Simulation summary

1. amorphous oxide with a metal composition of In:Ga:Zn = 2:3:1, O atom (bonded to 3 In at 2.05 to 2.10 Å), defect-free, melt-quenched sample 3: HSE06 on r²SCAN geometries (remark: such values missed their lab check; a learned potential made the glass) ¹⁷O quadrupolar coupling constant C_Q 6.09 MHz